| compound | space group | case | method | electron effective mass m* [m0] |
|---|---|---|---|---|
| Sn2Ge2SSe3 | Pm | +1.8% shear strain between [010] and [001] | mBJ | 0.25 |
| BaSrZrTiO6 | Pmm2 | +0.75% uniaxial strain along [001] | DFT (PBE) | 0.67 |